ruthenium (0001) bearing a complete H adlayer in the fcc positions, C atom (in a molecule with no bond to the surface; bonded to 3 H and Si; one of 3 alike) of intact adsorbed trimethyl(pyrrolidino)silane, 0.99 nm⁻² coverage by r2SCAN on r2SCAN+rVV10 geometries (remark: the hole is probably overscreened in this small cell) -> Bader atomic charge q(C) in the core-hole final state, hole charge counted -1.42 e, Bader electrons gained by the adsorbate upon core-hole creation (overestimates the charge transfer) 0.24
clean Cu(100) surface, C atom (bonded to 3 H and C) of intact adsorbed acetic acid, 0.99 nm⁻² coverage by r2SCAN on r2SCAN+rVV10 geometries (remark: the hole is probably overscreened in this small cell; a charge-transfer final state, so the main line may lie higher) -> Bader atomic charge q(C) in the core-hole final state, hole charge counted -1.10 e, Bader electrons gained by the adsorbate upon core-hole creation (overestimates the charge transfer) 0.57
clean Ag(111) surface, C atom (in C2H5; bonded to 3 H and C) of the adsorbed product of the step ZnEt2 → ZnEt* + Et*, 0.87 nm⁻² coverage by r2SCAN on r2SCAN+rVV10 geometries (remark: the product may have lower forms) -> ground-state partial charge on C from Bader analysis -0.01 e, Bader atomic charge q(C) in the core-hole final state, hole charge counted -1.12 e, Bader electrons gained by the adsorbate upon core-hole creation (overestimates the charge transfer) 0.56
clean Ir(111) surface, C atom (in CH3; bonded to 3 H, and to Ir of the surface) of the adsorbed product of the step OMe* → O* + CH3* (earlier: OMe is adsorbed alone), 0.98 nm⁻² coverage by r2SCAN on r2SCAN+rVV10 geometries (remark: the product may have lower forms) -> ground-state partial charge on C from Bader analysis -0.21 e, Bader atomic charge q(C) in the core-hole final state, hole charge counted -1.10 e, Bader electrons gained by the adsorbate upon core-hole creation (overestimates the charge transfer) 0.70
bare Ta(110), C atom (in CH3Al; bonded to 3 H and Al) of the adsorbed product of the step AlMe2* → AlMe* + Me* (earlier: AlMe3 monomer dissociates at its bond to Me), coverage 0.81 per nm² by r2SCAN on r2SCAN+rVV10 geometries (remark: the product may have lower forms) -> ground-state partial charge on C from Bader analysis -0.75 e
clean Mo(110) surface, C atom (bonded to 3 H and C; one of 3 alike) of intact adsorbed (3-aminopropyl)triethoxysilane, 0.65 nm⁻² coverage by r2SCAN on r2SCAN+rVV10 geometries -> ground-state partial charge on C from Bader analysis 0.06 e, highest minus lowest initial-state C 1s core-level shift (CLS) among like atoms 0.26 eV
hydroxylated (010) face of beta-Ga2O3 bearing 5.8 terminal and 5.8 bridging OH groups per square nanometer, C atom (in C4H10Ga; bonded to 2 H, C and Ga; C-C 1.53 Å, C-Ga 1.99 Å) of the adsorbed product of the step O-H* + GaEt3 → O-GaEt2* + C2H6, 0.73 nm⁻² coverage by r2SCAN on r2SCAN+rVV10 geometries (remark: the product may have lower forms) -> ground-state partial charge on C from Bader analysis -0.36 e, Bader atomic charge q(C) in the core-hole final state, hole charge counted -1.14 e, Bader electrons gained by the adsorbate upon core-hole creation (overestimates the charge transfer) 0.15
clean W(110) surface, C atom (bonded to H and 2 C, and to 3 W of the surface) of intact adsorbed Pt(MeCp)Me3, 0.88 nm⁻² coverage by r2SCAN on r2SCAN+rVV10 geometries (remark: partly dissociated, with a bond stretched by over 18%; at best metastable, as a reacted form is lower) -> ground-state partial charge on C from Bader analysis -0.45 e, Bader atomic charge q(C) in the core-hole final state, hole charge counted -1.19 e, Bader electrons gained by the adsorbate upon core-hole creation (overestimates the charge transfer) 0.82
SiO2(101) (α-cristobalite, single SiOH: 4.9 nm⁻²), C atom (in C5HCuF6O2; bonded to H and 2 C) of the adsorbed product of the step O-H* + Cu(hfac)2 → O-Cu(hfac)* + Hhfac, 0.61 nm⁻² coverage by r2SCAN on r2SCAN+rVV10 geometries (remark: the product may have lower forms) -> ground-state partial charge on C from Bader analysis 0.15 e, Bader atomic charge q(C) in the core-hole final state, hole charge counted -1.25 e, Bader electrons gained by the adsorbate upon core-hole creation (overestimates the charge transfer) 0.23
TiN(111), with a full layer of NH in the places of the next N, C atom (bonded to 3 F and C; C-F 1.35 to 1.36 Å, C-C 1.49 Å) of intact adsorbed hexafluoroacetylacetone (enol), coverage 1.08 per nm² by r2SCAN on r2SCAN+rVV10 geometries (remark: an idealized termination; a bond of the surface opens) -> ground-state partial charge on C from Bader analysis 1.72 e, Bader atomic charge q(C) in the core-hole final state, hole charge counted 0.72 e, Bader electrons gained by the adsorbate upon core-hole creation (overestimates the charge transfer) 0.55
clean Co(0001) surface, C atom (bonded to 3 H and C) of intact adsorbed BuOH, 1.19 nm⁻² coverage by r2SCAN on r2SCAN+rVV10 geometries (remark: the hole is probably overscreened in this small cell) -> Bader atomic charge q(C) in the core-hole final state, hole charge counted -1.11 e, Bader electrons gained by the adsorbate upon core-hole creation (overestimates the charge transfer) 0.31
distorted form of the adsorbate-free c-TaN(100) surface, C atom (bonded to 3 H and N; C-N 1.44 Å; one of 7 alike) of intact adsorbed Sn(NMe2)4, 0.65 nm⁻² coverage by r2SCAN on r2SCAN+rVV10 geometries (remark: the thin slab distorts; the surface is metastable, as it has a lower form; at best metastable, as a reacted form is lower) -> ground-state partial charge on C from Bader analysis 0.42 e, Bader atomic charge q(C) in the core-hole final state, hole charge counted -0.76 e, Bader electrons gained by the adsorbate upon core-hole creation (overestimates the charge transfer) 0.59, highest minus lowest initial-state C 1s core-level shift (CLS) among like atoms 0.64 eV